{"formula": "amorphous Al₂O₃ with 7.2 OH/nm²", "case": "reaction O-H* + MoO2(acac)2 → O-MoO2(acac)* + Hacac (MoO2(acac)2 = bis(acetylacetonato)dioxomolybdenum) at a full inhibitor layer of acetylacetone (enol) (bound by Hacac + OH* → C5H7O2* + H2O; 3.6 per nm²), 1.11 nm² cell, gas at 10 Pa", "xc": "transition-state theory on rev-vdW-DF2//r2SCAN+rVV10", "remark": "not checked against measurements; one patch of a glass that a learned potential made; the slab has a lower form; with estimated vibrations", "log10 of the reverse rate constant in s⁻¹ (250 °C)": -6.5, "log10 of the reaction probability per collision (250 °C)": -27.2}
{"formula": "GaN(0001), with OH on three in four of the top Ga atoms and H2O on the rest", "case": "reaction O-H* + MoCl5 → O-MoCl4* + HCl, 1.05 nm² cell, gas at 10 Pa", "xc": "transition-state theory on optB88-vdW//r2SCAN+rVV10", "remark": "r2SCAN+rVV10 missed its lab check on sticking probabilities; a higher saddle may lie on the way; a lower, reacted state exists; other bonds change too; the polar slab has an unscreened field; the slab has a lower form", "log10 of the reverse rate constant in s⁻¹ (250 °C)": 6.4, "log10 of the reaction probability per collision (250 °C)": -0.5}
{"formula": "bare TiN(100)", "case": "reaction [C3H3N2]* + Ru(tmm)(CO)3 → [C3H3N2]Ru(tmm)(CO)2* + CO (Ru(tmm)(CO)3 = tricarbonyl(trimethylenemethane)ruthenium) at a full inhibitor layer of imidazole (bound by imidazole → C3H3N2* + ½ H2; 3.9 per nm²), 1.78 nm² cell, gas at 10 Pa", "xc": "transition-state theory on optB88-vdW//r2SCAN+rVV10", "remark": "not checked against measurements; a higher saddle may lie on the way; from a constrained structure, not a true saddle; its electronic state is in doubt; other bonds change too; the top may be a constrained point on the way into the layer; with estimated vibrations", "log10 of the reverse rate constant in s⁻¹ (250 °C)": 5.0, "log10 of the reaction probability per collision (250 °C)": -13.4}
{"formula": "amorphous MoO3 with 4.1 OH per nm² (a model of molybdenum's native oxide)", "case": "reaction O-H* + MoO2Cl2 → O-MoO2Cl* + HCl at a full inhibitor layer of pyridine (bound by pyridine → C5H4N* + H*; 2.0 per nm²), less one molecule per cell,, 1.46 nm² cell, gas at 10 Pa", "xc": "transition-state theory on r2SCAN+rVV10", "remark": "not checked against measurements; a lower path may exist; a structure isn't fully relaxed; from a constrained structure, not a true saddle; one patch of a glass that a learned potential made; the constraint may raise the top; with estimated vibrations", "log10 of the reverse rate constant in s⁻¹ (400 °C)": 4.7}
{"formula": "amorphous HfO2 with 6.7 OH per nm²", "case": "reaction MoOCl4 → MoOCl3* + Cl*, 1.19 nm² cell, gas at 10 Pa", "xc": "transition-state theory on HSE06-D3(BJ)//r2SCAN+rVV10", "remark": "r2SCAN+rVV10 missed its lab check on sticking probabilities; a lower path may exist; a proton moves first, over the path's highest saddle; one patch of a glass that a learned potential made; other bonds change too", "log10 of the reverse rate constant in s⁻¹ (250 °C)": 6.6, "log10 of the reaction probability per collision (250 °C)": -0.8}
{"formula": "clean Mo(110)", "case": "reaction MoF6 → MoF4* + F* + F* at a full inhibitor layer of acetic acid (bound by AcOH → C2H3O* + O* + ½ H2; 3.9 per nm²), less one molecule per cell,, 1.54 nm² cell, gas at 10 Pa", "xc": "transition-state theory on rev-vdW-DF2//r2SCAN+rVV10", "remark": "not checked against measurements; from a constrained structure, not a true saddle; other bonds change too; with estimated vibrations", "log10 of the reverse rate constant in s⁻¹ (400 °C)": 11.7, "log10 of the reaction probability per collision (400 °C)": -4.9}
{"formula": "amorphous TiO₂ with 4.1 OH/nm²", "case": "reaction Mo(C6H6)2 → Mo(C6H6)* + C6H6, 1.46 nm² cell, gas at 10 Pa", "xc": "transition-state theory on r2SCAN+rVV10", "remark": "this method missed its lab check on sticking probabilities; a lower path may exist; a spin crossing wasn't calculated; one patch of a glass that a learned potential made; the saddle covers only part of the step; the saddle may be that of another motion", "log10 of the reverse rate constant in s⁻¹ (250 °C)": 9.6}
{"formula": "hydroxylated rutile SnO₂(110), with 4.7 terminal OH and 4.7 bridging OH per nm²", "case": "reaction O-H* + MoCl5 → O-MoCl4* + HCl, 1.29 nm² cell, gas at 10 Pa", "xc": "transition-state theory on optB88-vdW//r2SCAN+rVV10", "remark": "r2SCAN+rVV10 missed its lab check on sticking probabilities; other bonds change too; sensitive to the slab's thickness; the saddle may be that of another motion", "log10 of the reverse rate constant in s⁻¹ (250 °C)": 9.7, "log10 of the reaction probability per collision (250 °C)": 0.0}
{"formula": "bare Cu(100)", "case": "reaction Ru(EtCp)2 → C14H17Ru* + H* (by C-H scission; Ru(EtCp)2 = bis(ethylcyclopentadienyl)ruthenium), 1.01 nm² cell, gas at 10 Pa", "xc": "transition-state theory on rev-vdW-DF2//r2SCAN+rVV10", "remark": "this method missed its lab check on sticking probabilities", "log10 of the reverse rate constant in s⁻¹ (250 °C)": 4.6, "log10 of the reaction probability per collision (250 °C)": -6.3}
{"formula": "bare cubic TaN(100), distorted", "case": "reaction MoO2Cl2 → MoOCl2* + O* at a full inhibitor layer of aniline (bound by aniline → C6H6N* + ½ H2; 3.9 per nm²), 1.54 nm² cell, gas at 10 Pa", "xc": "transition-state theory on optB88-vdW//r2SCAN+rVV10", "remark": "not checked against measurements; from a constrained structure, not a true saddle; its electronic state is in doubt; other bonds change too; the ideal slab's distortion is peculiar to this cell; with estimated vibrations", "log10 of the reverse rate constant in s⁻¹ (400 °C)": -3.7, "log10 of the reaction probability per collision (400 °C)": -0.8}
{"formula": "bare W(110)", "case": "reaction WF6 → WF5* + F* at a full inhibitor layer of acetic acid (bound by AcOH → C2H3O2* + ½ H2; 7.4 per nm²), less one molecule per cell,, 1.48 nm² cell, gas at 10 Pa", "xc": "transition-state theory on optB88-vdW//r2SCAN+rVV10", "remark": "not checked against measurements; from a constrained structure, not a true saddle; the inhibitors move aside, over an unknown barrier; with estimated vibrations", "log10 of the reverse rate constant in s⁻¹ (400 °C)": 3.0}
{"formula": "amorphous SiO₂ with 4.1 OH/nm² after O-H* + Ru(cymene)(chd) → O-Ru(cymene)(chd·H)*", "case": "reaction Ru(cymene)(chd·H)* + H2 → Ru(chd·H)(H2)* + cymene (with further changes of bonds), 1.45 nm² cell, gas at 10 Pa", "xc": "transition-state theory on rev-vdW-DF2//r2SCAN+rVV10", "remark": "not checked against measurements; a lower path may exist; one patch of a glass that a learned potential made; other bonds change too; the precursor's own reaction is doubtful; the saddle covers only part of the step; the slab has a lower form; with estimated vibrations", "log10 of the reverse rate constant in s⁻¹ (250 °C)": 8.6}
{"formula": "amorphous WO3 with 4.1 OH per nm² (a model of tungsten's native oxide), carrying the product of Ru(PhEt)(Et-chd) → Ru(PhEt)* + Et-chd", "case": "reaction Ru(PhEt)* + H2 → RuH(PhEt)* + H* (with that H on an atom that held the fragment), 1.46 nm² cell, gas at 10 Pa", "xc": "transition-state theory on rev-vdW-DF2//r2SCAN+rVV10", "remark": "not checked against measurements; a lower path may exist; one patch of a glass that a learned potential made; the precursor's own reaction is doubtful", "log10 of the reverse rate constant in s⁻¹ (250 °C)": 9.7}
{"formula": "a-Si₃N₄ surface at coverages of 4.3 nm⁻² for F and 4.3 nm⁻² for NH", "case": "reaction N-H* + Ru(EtCp)2 → N-Ru(EtCp)* + EtCpH (Ru(EtCp)2 = bis(ethylcyclopentadienyl)ruthenium), 1.16 nm² cell, gas at 10 Pa", "xc": "transition-state theory on r2SCAN+rVV10", "remark": "this method missed its lab check on sticking probabilities; its edge-sharing tetrahedra may be unusually reactive; one patch of a glass that a learned potential made; the slab has a lower form", "log10 of the reverse rate constant in s⁻¹ (250 °C)": 5.1}
{"formula": "hydroxylated hexagonal La₂O₃(0001) slab with a surface OH concentration of 10.0 nm⁻²", "case": "reaction MoCl5 → MoCl4* + Cl*, 1.20 nm² cell, gas at 10 Pa", "xc": "transition-state theory on rev-vdW-DF2//r2SCAN+rVV10", "remark": "this method missed its lab check on sticking probabilities; a higher saddle may lie on the way; a lower path may exist; other bonds change too; the slab has a lower form; the surface has many forms, and lower ones may exist", "log10 of the reverse rate constant in s⁻¹ (250 °C)": 10.0}
{"formula": "amorphous-like RuO₂ layer on Ru(0001) with 3.8 surface OH per nm² (modelling Ru's native oxide)", "case": "reaction C3H9OSi* + H2 → C3H10OSi + H* at a full inhibitor layer of (dimethylamino)trimethylsilane (bound by SiMe3(NMe2) + H* → SiC3H9* + C2H7N; 2.5 per nm²), 1.57 nm² cell, gas at 10 Pa", "xc": "transition-state theory on rev-vdW-DF2//r2SCAN+rVV10", "remark": "r2SCAN+rVV10 missed its lab check on layers' densities and losses; an unconfirmed saddle; its electronic state is in doubt; one patch of a glass that a learned potential made; the saddle covers only part of the step; the top comes before the co-reactant splits; with estimated vibrations", "log10 of the reverse rate constant in s⁻¹ (250 °C)": 5.4, "log10 of the reaction probability per collision (250 °C)": -5.3}
{"formula": "Cu2O(100) with 5.6 bridging OH per nm² (a model of copper's native oxide), carrying the product of O-H* + CoCp2 → O-Co(C5H5)* + CpH", "case": "reaction Co(C5H5)* + H2 → CoH(C5H5)* + H* (with that H on an atom that held the fragment), 1.43 nm² cell, gas at 10 Pa", "xc": "transition-state theory on optB88-vdW//r2SCAN+rVV10", "remark": "not checked against measurements; a spin crossing wasn't calculated; the precursor's own reaction is doubtful", "log10 of the reverse rate constant in s⁻¹ (250 °C)": 1.8}
{"formula": "clean Ru(0001)", "case": "reaction [CH2O3S]H* + RuO4 → [CH2O3S]ORuO2(OH)* at a full inhibitor layer of methanesulfonic acid (bound by MeSO3H → CH3SO3* + ½ H2; 5.7 per nm²), 1.57 nm² cell, gas at 10 Pa", "xc": "transition-state theory on rev-vdW-DF2//r2SCAN+rVV10", "remark": "not checked against measurements; each molecule is taken to wait as the bound ion; with estimated vibrations", "log10 of the reverse rate constant in s⁻¹ (250 °C)": -2.0}
{"formula": "clean Rh(111)", "case": "reaction Ru(EtCp)2 → C14H17Ru* + H* (by C-H scission; Ru(EtCp)2 = bis(ethylcyclopentadienyl)ruthenium) at a full inhibitor layer of aniline (bound by aniline → C6H6N* + ½ H2; 3.0 per nm²), 0.99 nm² cell, gas at 10 Pa", "xc": "transition-state theory on rev-vdW-DF2//r2SCAN+rVV10", "remark": "not checked against measurements; its electronic state is in doubt; r2SCAN+rVV10's magnetism here may be an artefact; with estimated vibrations", "log10 of the reverse rate constant in s⁻¹ (250 °C)": 11.1, "log10 of the reaction probability per collision (250 °C)": -12.8}
{"formula": "bare Co(0001)", "case": "reaction CoCp(CO)2 → C7H4CoO2* + H* (by C-H scission; CoCp(CO)2 = dicarbonyl(cyclopentadienyl)cobalt), 0.84 nm² cell, gas at 10 Pa", "xc": "transition-state theory on optB88-vdW//r2SCAN+rVV10", "remark": "r2SCAN+rVV10 missed its lab check on sticking probabilities; other bonds change too; with estimated vibrations", "log10 of the reverse rate constant in s⁻¹ (250 °C)": 9.3}
{"formula": "clean NiSi(010) (Pnma setting, b the shortest axis)", "case": "reaction MoO2Cl2 → MoO2Cl* + Cl*, 1.13 nm² cell, gas at 10 Pa", "xc": "transition-state theory on r2SCAN+rVV10", "remark": "this method missed its lab check on sticking probabilities; a higher saddle may lie on the way; its electronic state is in doubt; the path was followed in a higher electronic state; the saddle may be that of another motion; the slab has a lower form", "log10 of the reverse rate constant in s⁻¹ (250 °C)": -0.7}
{"formula": "hydroxylated m-ZrO₂(-111) with 4.5 bridging OH/nm²", "case": "reaction O-H* + MoO2(acac)2 → O-MoO2(acac)* + Hacac (MoO2(acac)2 = bis(acetylacetonato)dioxomolybdenum), 1.33 nm² cell, gas at 10 Pa", "xc": "transition-state theory on optB88-vdW//r2SCAN+rVV10", "remark": "r2SCAN+rVV10 missed its lab check on sticking probabilities; with estimated vibrations", "log10 of the reverse rate constant in s⁻¹ (250 °C)": -2.0, "log10 of the reaction probability per collision (250 °C)": 0.0}
{"formula": "wurtzite CoO(0001) with 5.7 bridging OH per nm² (a model of cobalt's native oxide)", "case": "reaction SiMe2(NMe2)2 → SiMe2(NMe2)* + NMe2* (SiMe2(NMe2)2 = bis(dimethylamino)dimethylsilane), 1.40 nm² cell, gas at 10 Pa", "xc": "transition-state theory on HSE06-D3(BJ)//r2SCAN+rVV10", "remark": "r2SCAN+rVV10 missed its lab check on sticking probabilities", "log10 of the reverse rate constant in s⁻¹ (250 °C)": 1.3}
{"formula": "clean (111) face of CoSi₂ exposing a Si-Co-Si triple layer", "case": "reaction [C6H6N]* + Ru(tmm)(CO)3 → [C6H6N]Ru(tmm)(CO)2* + CO (Ru(tmm)(CO)3 = tricarbonyl(trimethylenemethane)ruthenium) at a full inhibitor layer of aniline (bound by aniline → C6H6N* + H*; 3.6 per nm²), less one molecule per cell,, 1.10 nm² cell, gas at 10 Pa", "xc": "transition-state theory on optB88-vdW//r2SCAN+rVV10", "remark": "not checked against measurements; a lower path may exist; from a constrained structure, not a true saddle; with estimated vibrations", "log10 of the reverse rate constant in s⁻¹ (250 °C)": -3.7, "log10 of the reaction probability per collision (250 °C)": -20.8}
{"formula": "bare C54-TiSi2(001)", "case": "reaction Si(nPr)(OMe)3 → C6H15O3Si* + H* (by C-H scission; Si(nPr)(OMe)3 = trimethoxy(propyl)silane), 1.57 nm² cell, gas at 10 Pa", "xc": "transition-state theory on r2SCAN+rVV10", "remark": "this method missed its lab check on sticking probabilities; a lower, reacted state exists; the slab has a lower form", "log10 of the reverse rate constant in s⁻¹ (250 °C)": 11.6, "log10 of the reaction probability per collision (250 °C)": 0.0}
{"formula": "Si₀.₅Ge₀.₅(100)-(2×1):H (1 H per dimer atom)", "case": "reaction Ge-H* + MoOCl4 → Ge-MoOCl3* + HCl, 1.22 nm² cell, gas at 10 Pa", "xc": "transition-state theory on HSE06-D3(BJ)//r2SCAN+rVV10", "remark": "r2SCAN+rVV10 missed its lab check on sticking probabilities; its electronic state is in doubt; one random arrangement of the alloy; with estimated vibrations", "log10 of the reverse rate constant in s⁻¹ (250 °C)": 4.8, "log10 of the reaction probability per collision (250 °C)": -3.4}
{"formula": "hydroxylated wurtzite ZnO(0001), with 5.6 bridging OH per nm²", "case": "reaction MoCl5 → MoCl4* + Cl* at a full inhibitor layer of aniline (bound by aniline + OH* → C6H6N* + H2O; 4.9 per nm²), less one molecule per cell,, 1.44 nm² cell, gas at 10 Pa", "xc": "transition-state theory on optB88-vdW//r2SCAN+rVV10", "remark": "not checked against measurements; from a constrained structure, not a true saddle; in the adsorbed product the ligand only bridges to the surface; other bonds change too; the inhibitors move aside, over an unknown barrier; the polar slab has an unscreened field; the top may be a constrained point on the way into the layer; the top of the way in, as none of the reaction's own was located; with estimated vibrations", "log10 of the reverse rate constant in s⁻¹ (400 °C)": 9.9}
{"formula": "amorphous Ta₂O₅ with 4.7 OH per nm², carrying the product of O-H* + MoO₂Br₂ → O-MoO₂Br* + HBr", "case": "reaction MoO2Br* + H2 → MoHO2* + HBr, 1.27 nm² cell, gas at 10 Pa", "xc": "transition-state theory on optB88-vdW//r2SCAN+rVV10", "remark": "not checked against measurements; one patch of a glass that a learned potential made; the precursor's own reaction is doubtful; the slab has a lower form", "log10 of the reverse rate constant in s⁻¹ (250 °C)": 9.6, "Arrhenius activation energy of desorption of the gaseous product (250 °C) [eV]": 0.31, "log10 of the rate constant of desorption of the gaseous product in s⁻¹ (250 °C)": 11.8, "log10 of the reaction probability per collision (250 °C)": -16.9}
{"formula": "bare Pt(111)", "case": "reaction C6H17N2Si* → CH2* + C5H15N2Si* at a full inhibitor layer of bis(dimethylamino)dimethylsilane (bound by SiMe2(NMe2)2 → SiC6H17N2* + ½ H2; 1.2 per nm²), 1.67 nm² cell", "xc": "transition-state theory on rev-vdW-DF2//r2SCAN+rVV10", "remark": "r2SCAN+rVV10 missed its lab check on layers' densities and losses; the products may lie far above their lowest places; with estimated vibrations", "log10 of the reverse rate constant in s⁻¹ (250 °C)": 1.8}